DFT results

surface-hydroxylated (-111)-oriented monoclinic HfO2 carrying 2.3 terminally bound and 2.3 bridged OH per nm², reaction [C4H9S]* + HfCl4 → Cl* + [C4H9S]HfCl3* at a full inhibitor layer of butanethiol (bound by BuSH + OH* → C4H9S* + H2O; 3.8 per nm²), surface cell area 1.31 nm², p = 10 Pa by transition-state theory on r2SCAN+rVV10 (remark: not checked against measurements; from a constrained structure, not a true saddle; the top may be a constrained point on the way into the layer; the top of the way in, as none of the reaction's own was located; with estimated vibrations) -> Arrhenius activation energy referenced to the adsorbed state at 250 °C 0.80 eV, log₁₀ of the Arrhenius prefactor for the surface reaction starting from the adsorbed state, in s⁻¹, at 250 °C 14.0, log10(k/s⁻¹) from the adsorbed state at 250 °C 6.3, log10 of the one-way (forward) rate per site in s⁻¹ at 250 °C, with no reverse reaction 1.4
clean TiN(100), reaction Ru(EtCp)(NC4H4) → C11H12NRu* + H* (by C-H scission, on the surface's metal atoms; Ru(EtCp)(NC4H4) = (ethylcyclopentadienyl)(pyrrolyl)ruthenium) at a full inhibitor layer of aniline (bound by aniline → C6H6N* + ½ H2; 4.5 per nm²), less one molecule per cell,, surface cell area 1.78 nm², p = 10 Pa by transition-state theory on optB88-vdW//r2SCAN+rVV10 (remark: not checked against measurements; with estimated vibrations) -> Arrhenius activation energy referenced to the adsorbed state at 250 °C 0.89 eV, log10(k/s⁻¹) from the adsorbed state at 250 °C 4.5, log10 of the reactive sticking coefficient at 250 °C -7.2
a-Si3N4 with an areal density of 4.3 per nm² for NH2 and 4.3 per nm² for NH, reaction [C2H4S2]H* + Hf(NMe2)4 → [C2H4S2]Hf(NMe2)3* + HNMe2 (Hf(NMe2)4 = tetrakis(dimethylamido)hafnium) at a full inhibitor layer of 1,2-ethanedithiol (bound by ethanedithiol + NH2* → C2H5S2* + NH3; 3.4 per nm²), surface cell area 1.16 nm², p = 10 Pa by transition-state theory on rev-vdW-DF2//r2SCAN+rVV10 (remark: not checked against measurements; its edge-sharing tetrahedra may be unusually reactive; one patch of a glass that a learned potential made; the reference layer relaxed to a lower form; the slab has a lower form; the top may be a constrained point on the way into the layer; with estimated vibrations) -> Arrhenius activation energy referenced to the adsorbed state at 250 °C 0.22 eV, log10(k/s⁻¹) from the adsorbed state at 250 °C 11.0, log10 of the reverse rate constant in s⁻¹ at 250 °C 5.9, log10 of the reactive sticking coefficient at 250 °C -2.4
amorphous SiO2 with 4.1 OH per nm², reaction [C8H17O3P]H* + Hf(NMe2)4 → [C8H17O3P]Hf(NMe2)3* + HNMe2 (Hf(NMe2)4 = tetrakis(dimethylamido)hafnium) at a full inhibitor layer of octylphosphonic acid (bound by OctPO3H2 + OH* → PC8H18O3* + H2O; 4.1 per nm²), 1.45 nm² cell, gas at 10 Pa by transition-state theory on r2SCAN+rVV10 (remark: not checked against measurements; one patch of a glass that a learned potential made; the slab has a lower form; with estimated vibrations) -> Arrhenius activation energy referenced to the adsorbed state at 250 °C 1.87 eV, log₁₀ of the Arrhenius prefactor for the surface reaction starting from the adsorbed state, in s⁻¹, at 250 °C 9.9, log10(k/s⁻¹) from the adsorbed state at 250 °C -8.1, log10 of the reactive sticking coefficient at 250 °C -20.5
W (110), bare, reaction Hf(NMe2)4 → C8H23HfN4* + H* (by C-H scission; Hf(NMe2)4 = tetrakis(dimethylamido)hafnium) at a full inhibitor layer of butylsilane (bound by SiH3(nBu) → SiC4H11* + ½ H2; 4.7 per nm²), surface cell area 1.48 nm², p = 10 Pa by transition-state theory on r2SCAN+rVV10 (remark: not checked against measurements; with estimated vibrations) -> Arrhenius activation energy referenced to the adsorbed state at 250 °C 2.45 eV, log₁₀ of the Arrhenius prefactor for the surface reaction starting from the adsorbed state, in s⁻¹, at 250 °C 8.5, log10(k/s⁻¹) from the adsorbed state at 250 °C -15.1, log10 of the reactive sticking coefficient at 250 °C -29.3
Ru (0001), bare, reaction CoCp2 → C10H9Co* + H* (by C-H scission; CoCp2 = bis(cyclopentadienyl)cobalt) at a full inhibitor layer of acetic acid (bound by AcOH → C2H3O2* + ½ H2; 7.6 per nm²), less one molecule per cell,, surface cell area 1.57 nm², p = 10 Pa by transition-state theory on r2SCAN+rVV10 (remark: not checked against measurements; with estimated vibrations) -> Arrhenius activation energy referenced to the adsorbed state at 250 °C 1.80 eV, log₁₀ of the Arrhenius prefactor for the surface reaction starting from the adsorbed state, in s⁻¹, at 250 °C 11.7, log10(k/s⁻¹) from the adsorbed state at 250 °C -5.7, log10 of the reverse rate constant in s⁻¹ at 250 °C 12.9, log10 of the reactive sticking coefficient at 250 °C -19.1
amorphous Ta2O5, 4.7 OH per nm², after the RuCp2 reaction O-H* + RuCp2 → O-Ru(C5H5)* + CpH, reaction Ru(C5H5)* + H2 → RuH(C5H5)* + H* (with that H on an atom that held the fragment), surface cell area 1.27 nm², p = 10 Pa by transition-state theory on optB88-vdW//r2SCAN+rVV10 (remark: not checked against measurements; a bond of the adsorbed molecule is much longer than in the gas; one patch of a glass that a learned potential made; the adsorbed and transition states count from slightly different forms of the surface; the slab has a lower form) -> Arrhenius activation energy referenced to the adsorbed state at 250 °C 1.17 eV, log10(k/s⁻¹) from the adsorbed state at 250 °C 1.7, log10 of the one-way (forward) rate per site in s⁻¹ at 250 °C, with no reverse reaction -5.8
Mo(110) with a (2×1) overlayer of 0.5 ML O in threefold hollow sites, reaction [C6H6N]* + HfCl4 → Cl* + [C6H6N]HfCl3* at a full inhibitor layer of aniline (bound by aniline → C6H6N* + ½ H2; 3.9 per nm²), surface cell area 1.82 nm², p = 10 Pa by transition-state theory on r2SCAN+rVV10 (remark: not checked against measurements; from a constrained structure, not a true saddle; the top may be a constrained point on the way into the layer; with estimated vibrations) -> Arrhenius activation energy referenced to the adsorbed state at 250 °C 1.39 eV, log₁₀ of the Arrhenius prefactor for the surface reaction starting from the adsorbed state, in s⁻¹, at 250 °C 13.5, log10(k/s⁻¹) from the adsorbed state at 250 °C 0.1, log10 of the reverse rate constant in s⁻¹ at 250 °C -3.9, log10 of the reactive sticking coefficient at 250 °C -12.6
F-terminated amorphous Al2O3 (7.2 F nm⁻²), reaction Ru(dmbd)(CO)3 → Ru(dmbd)(CO)2* + CO (Ru(dmbd)(CO)3 = tricarbonyl(2,3-dimethylbutadiene)ruthenium), surface cell area 1.11 nm², p = 10 Pa by transition-state theory on ωB97M-V//r2SCAN+rVV10 (remark: r2SCAN+rVV10 missed its lab check on sticking probabilities; one patch of a glass that a learned potential made; the slab has a lower form) -> Arrhenius activation energy referenced to the adsorbed state at 250 °C 1.34 eV, log10(k/s⁻¹) from the adsorbed state at 250 °C 0.8, log10 of the reverse rate constant in s⁻¹ at 250 °C 9.8, log10 of the reactive sticking coefficient at 250 °C -7.6
Cu (111), bare, reaction Ru(dmpd)2 → C14H21Ru* + H* (by C-H scission; Ru(dmpd)2 = bis(2,4-dimethylpentadienyl)ruthenium) at a full inhibitor layer of butanethiol (bound by BuSH → C4H9S* + ½ H2; 6.1 per nm²), less one molecule per cell,, surface cell area 1.48 nm², p = 10 Pa by transition-state theory on optB88-vdW//r2SCAN+rVV10 (remark: not checked against measurements; a higher saddle may lie on the way; a surface atom is drawn up, over an unknown barrier; an unconfirmed saddle; with estimated vibrations) -> Arrhenius activation energy referenced to the adsorbed state at 250 °C 3.36 eV, log10(k/s⁻¹) from the adsorbed state at 250 °C -18.0, log10 of the reactive sticking coefficient at 250 °C -30.1
clean CoSi2(111) terminated by a Si-Co-Si trilayer, reaction Ru(tmm)(CO)3 → Ru(tmm)(CO)2* + CO* (Ru(tmm)(CO)3 = tricarbonyl(trimethylenemethane)ruthenium) at a full inhibitor layer of (dimethylamino)trimethylsilane (bound by SiMe3(NMe2) → SiC5H14N* + H*; 2.7 per nm²), surface cell area 1.10 nm², p = 10 Pa by transition-state theory on r2SCAN+rVV10 (remark: not checked against measurements; a higher saddle may lie on the way; a spectator ligand has slipped on or left its metal; from a constrained structure, not a true saddle; the top may be a constrained point on the way into the layer; with estimated vibrations) -> Arrhenius activation energy referenced to the adsorbed state at 250 °C 1.81 eV, log₁₀ of the Arrhenius prefactor for the surface reaction starting from the adsorbed state, in s⁻¹, at 250 °C 10.7, log10(k/s⁻¹) from the adsorbed state at 250 °C -6.8, log10 of the reverse rate constant in s⁻¹ at 250 °C 12.3, log10 of the one-way (forward) rate per site in s⁻¹ at 250 °C, with no reverse reaction -16.5
H-terminated Si(100)-(2×1), one H per surface dimer atom, reaction Si-H* + NiCp2 → Si-Ni(C5H5)* + CpH (NiCp2 = bis(cyclopentadienyl)nickel), surface cell area 1.18 nm², p = 10 Pa by transition-state theory on HSE06-D3(BJ)//r2SCAN+rVV10 (remark: r2SCAN+rVV10 missed its lab check on sticking probabilities; a spin crossing wasn't calculated; its electronic state is in doubt) -> Arrhenius activation energy referenced to the adsorbed state at 250 °C 1.20 eV, log10(k/s⁻¹) from the adsorbed state at 250 °C -0.3, log10 of the reverse rate constant in s⁻¹ at 250 °C 10.7, log10 of the reactive sticking coefficient at 250 °C -11.6